Computed values

At the r2SCAN level, BaSr2CaSe4 (P2/m) (ε_[100] = -1%, uniaxial) shows an energy relative to the unstrained structure of 0.607 meV atom⁻¹ and a tension-positive uniaxial stress of -0.619 GPa.

According to PBEsol, FrKF2 (R-3m) (-3.6% biaxial strain in the (0001) plane) has an energy relative to the unstrained structure of 8.890 meV atom⁻¹ and a mean in-plane stress σ∥ (positive = tensile) of -1.781 GPa.

According to rigid-ion Morse (force field), HP-clinoenstatite magnesium metasilicate (-2.25% biaxial strain parallel to (001)) (remark: doubtful: the cell's symmetry or starting geometry may have kept it from a lower structure) has an energy relative to the unstrained structure of 7.595 meV atom⁻¹ and a mean in-plane stress σ∥ (positive = tensile) of -1.553 GPa.

According to r²SCAN+D3(BJ), TiPtS3Se (P3m1) (+0.8% biaxial strain parallel to (0001)) has an energy relative to the unstrained structure of 1.417 meV atom⁻¹ and a mean in-plane stress σ∥ (positive = tensile) of 1.399 GPa.

According to r²SCAN-L, Zn2SSe (R3m) (+1% biaxial strain parallel to (0001)) has an energy relative to the unstrained structure of 1.654 meV atom⁻¹ and a mean in-plane stress σ∥ (positive = tensile) of 1.260 GPa.

At the r2SCAN level, TaIrSi (F-43m) (-0.75% biaxial strain parallel to (001)) shows an energy relative to the unstrained structure of 1.842 meV atom⁻¹ and a mean in-plane stress σ∥ (positive = tensile) of -2.251 GPa.

At the MACE-MPA-0 (machine-learned potential) level, CdZn3O4 (P-4m2) (ε_[001] = -1%, uniaxial) shows an energy relative to the unstrained structure of 0.210 meV atom⁻¹ and a tension-positive uniaxial stress of -0.488 GPa.

At the HSE06 level, copper germanium sulfide (Imm2) (ε = -2.25% along [010], all other strain components zero) shows an energy relative to the unstrained structure of 4.040 meV atom⁻¹ and a tension-positive uniaxial stress of -3.151 GPa.

According to rev-vdW-DF2, SnPtS4 (P-3m1) (ε_[1-100] = +1.5%, uniaxial) has an energy relative to the unstrained structure of 1.850 meV atom⁻¹ and a tension-positive uniaxial stress of 1.952 GPa.

According to PBEsol, InGaSSe2 (Cc) (-1.5% biaxial strain parallel to (010), zero out-of-plane strain) has an energy relative to the unstrained structure of 2.684 meV atom⁻¹ and a mean in-plane stress σ∥ (positive = tensile) of -1.174 GPa.

At the r2SCAN level, MgZn2In2Se6 (P1) (+1% biaxial strain parallel to (100)) shows an energy relative to the unstrained structure of 1.154 meV atom⁻¹ and a mean in-plane stress σ∥ (positive = tensile) of 0.693 GPa.

According to r2SCAN, Cs2Cd2SSe2 (C2/m) (-2% biaxial strain parallel to (100)) has an energy relative to the unstrained structure of 3.583 meV atom⁻¹ and a mean in-plane stress σ∥ (positive = tensile) of -0.852 GPa.

At the r2SCAN level, SnPbGe3Si3 (Pm) (-1.6% biaxial strain parallel to (001)) shows an energy relative to the unstrained structure of 6.252 meV atom⁻¹ and a mean in-plane stress σ∥ (positive = tensile) of -2.581 GPa.

At the AM05 level, chalcopyrite zinc tin nitride (I-42d) (+1% biaxial strain parallel to (001)) shows an energy relative to the unstrained structure of 1.465 meV atom⁻¹ and a mean in-plane stress σ∥ (positive = tensile) of 1.602 GPa.

At the PBEsol level, 4H-silicon carbide (P6_3mc) (+3% biaxial strain parallel to (10-10)) shows an energy relative to the unstrained structure of 29.75 meV atom⁻¹ and a mean in-plane stress σ∥ (positive = tensile) of 14.90 GPa.

At the PET-OMAD-S (machine-learned potential) level, Al5P2As2Bi (R3m) (-1.5% biaxial strain parallel to (0001), zero out-of-plane strain) shows an energy relative to the unstrained structure of 5.298 meV atom⁻¹ and a mean in-plane stress σ∥ (positive = tensile) of -2.523 GPa.

At the r2SCAN level, MgCdHg3S5 (R3m) (-4.5% biaxial strain parallel to (10-10)) shows an energy relative to the unstrained structure of 23.71 meV atom⁻¹ and a mean in-plane stress σ∥ (positive = tensile) of -3.300 GPa.

According to PET-MAD-S 1.6+D3(BJ) (machine-learned potential), Y3CuSnS7 (P63) (+3% biaxial strain in the (0001) plane) has an energy relative to the unstrained structure of 10.57 meV atom⁻¹ and a mean in-plane stress σ∥ (positive = tensile) of 2.547 GPa.

According to r2SCAN, SrAl2Te4 (P4/nbm) (-1% biaxial strain parallel to (110)) has an energy relative to the unstrained structure of 1.411 meV atom⁻¹ and a mean in-plane stress σ∥ (positive = tensile) of -0.680 GPa.

At the GFN1-xTB (tight binding) level, pyrite-type SiN2 (ε_[111] = -1%, uniaxial) shows an energy relative to the unstrained structure of 1.525 meV atom⁻¹ and a tension-positive uniaxial stress of -6.356 GPa.

At the PET-OMat-S (machine-learned potential) level, Pb2SnSTe2 (P3m1) (+1.6% biaxial strain in the (0001) plane) shows an energy relative to the unstrained structure of 2.384 meV atom⁻¹ and a mean in-plane stress σ∥ (positive = tensile) of 0.741 GPa.

At the MS1 level, hexagonal lanthanum oxide (ε_[11-20] = +1.5%, uniaxial) shows an energy relative to the unstrained structure of 0.685 meV atom⁻¹ and a tension-positive uniaxial stress of 0.944 GPa.

At the GFN1-xTB (tight binding) level, Mo3S3Se2Te (Cm) (+1.5% biaxial strain parallel to (001), zero out-of-plane strain) (remark: doubtful: it relaxed to a cell whose proportions differ from the given one's by over 8%) shows an energy relative to the unstrained structure of 4.233 meV atom⁻¹ and a mean in-plane stress σ∥ (positive = tensile) of 2.319 GPa.

At the PBEsol level, Li2O (Pnma) (-1% uniaxial strain along [010]) shows an energy relative to the unstrained structure of 0.374 meV atom⁻¹ and a tension-positive uniaxial stress of -1.591 GPa.